Calculated properties

When gaseous ZrCl(OH) (name: chloro(hydroxo)zirconium) is calculated with binary-encounter-Bethe (BEB) theory on G0W0 levels//ωB97X-D3(BJ) (remark: not checked against measurements; a ground state's spin is unsure), the total electron-impact ionization cross section at 50 eV is 11.1 Å², the total electron-impact ionization cross section at 70 eV is 11.4 Å², the total electron-impact ionization cross section at 100 eV is 10.9 Å², the total electron-impact ionization cross section at 200 eV is 8.48 Å², the total electron-impact ionization cross section at 500 eV is 4.93 Å² and the total electron-impact ionization cross section at 1000 eV is 2.98 Å².
When an ordered monolayer of the thiol C11H24S (R-SH → RS* + H*, R = undecyl, H* on a surface anion) on bare AlN(10-10) (2.59 molecules per nm², 2 per cell) is calculated with BEEF-vdW on rev-vdW-DF2 geometries (remark: not checked against measurements), the reaction energy per molecule (from the uncoated surface and the gas, negative if favourable) is -3.39 eV.
We ran r2SCAN+rVV10 on one Ar atom in silicon-rich amorphous SiN:H network in which H makes up 13% of the atoms (Si₅₂N₅₆H₁₆ cell) (at one cell's bottleneck, in a ring of 6 Si and 4 N atoms, centred 1.06 Å from the nearest atom of the undisturbed glass, closest contact Ar to H 2.13 Å, at the transition state) (remark: the glass is a bond-switching model) and found that its harmonic wavenumber of the guest with the glass held still (highest mode) is 380 cm-1 and its harmonic wavenumber of the guest with the glass held still (2nd highest mode) is 290 cm-1.
When defect complex of N_O and F near the interface of amorphous SiO₂ on amorphous InGaZnO₄ (6.5 Å into the amorphous InGaZnO4 from interface 1) is calculated with TASK (remark: one site in one model; includes a wider rearrangement of the stack; an unsure charge correction; the same calculation in HSE06 missed its lab check), the transition level above valence band of amorphous InGaZnO4 (+4/+3) is 1.44 eV.
We ran DFT (r2SCAN) on the Lu-Lu pair (Lu_Hf–Lu_Hf) in monoclinic HfO₂ (P2₁/c, No. 14) (net spin 1 μB at charge -1 and 0 μB at charge -2, in a metastable form at charge -2) (remark: one charge is never the lowest (negative U); the pair isn't bound at some charges; this method missed its lab check) and found that its transition level above valence band (-1/-2) is 0.35 eV and its transition level below conduction band (-1/-2) is 4.24 eV.
When interstitial-type O defect near the boundary of non-crystalline ZrO₂ on non-crystalline Al₂O₃ (0.9 Å into the amorphous Al2O3 from interface 1, bonded to 2 Al + 1 Zr at charge +2, bonded to 3 Al at charge -2, Fermi level at the VBM of amorphous ZrO2, against O2 molecules) is calculated with HISS (remark: one site in one model; not converged with the cell's size; its depth differs with its charge; not checked against measurements), the formation energy (charge -2) is 5.51 eV.
We ran hybrid DFT (HSE06) on Hf on Si's site next to a vacancy of N in beta-Si3N4 (P63/m) (on the N site with 3 Si neighbours at a mean 1.74 Å, net spin 1 μB at charge -2 and 0 μB at charge -3) (remark: such energies were too low in their lab check) and found that its vertical photoionization energy (electron release from charge -3) is 1.45 eV and its vertical emission energy if radiative (hole capture at charge -3) is 4.32 eV.
We ran r2SCAN+rVV10 on the reaction As(CH3)3(g) → As(CH3)2* + CH3* (dissociative adsorption; As(CH3)2 goes to the P atom and CH3 to the Ga atom) at two bonded surface atoms (bare Ga and bare P) on pristine GaP(110) (1.25 nm² cell) (remark: not checked against measurements) and found that its adsorption energy before reaction (negative if bound) is -1.28 eV and its reaction energy (from the separated reactants to the product) is -1.26 eV.
We ran PBEsol on HSE06 geometries on the B-H pair (B_C–Hᵢ) in zinc-blende SiC (3C polytype, charge +1, spin 1/2, about C2v symmetry, nucleus: Si with 4 C at 1.88 to 1.90 Å, 4.78 Å from the atom with the most spin, mean of 2 alike) (remark: probably depends on the cell's size; the isotropic part lacks core polarization) and found that its isotropic ²⁹Si hyperfine coupling a is 1.66 MHz and its axial ²⁹Si hyperfine coupling b (A∥ = a + 2b) is -1.65 MHz.
When an O atom (bonded to 1 In and 2 Ga; 3.67 Å from the defect) at an O vacancy (charge +2; the missing O was bonded to 1 In and 2 Ga; nearest metals Ga at 2.2 Å, In at 2.2 Å, Ga at 2.8 Å, Zn at 3.0 Å and In at 3.1 Å) in In-Ga-Zn oxide (amorphous, 2:3:1 metal atomic ratio) is calculated with DFT (r2SCAN) (remark: such values missed their lab check; a learned potential made the glass), the quadrupole coupling C_Q of ¹⁷O is 5.49 MHz and the field-gradient asymmetry η is 0.39.
When the reaction Ti(cyclo[CCHCHCHCH])(CH3)2(Cp)* → Ti(CH3)2(Cp)* + cyclo[CCHCHCHCH]* on Si-terminated TiSi(210) (axes b < c < a) is calculated with r2SCAN+rVV10//rev-vdW-DF2 (remark: this method puts whole depositions too far uphill; an adsorbate's ring lies on the surface, and has nearly left its metal), the reaction energy (each species adsorbed separately) is -0.68 eV.
We ran RPBE//rev-vdW-DF2 on the reaction SiH2OCH(CH3)2* → SiHOCH(CH3)2* + H* on Si/Ti-terminated C54-TiSi2(131) (axes a < b < c) and found that its activation barrier from the adsorbed reactant is 0.75 eV.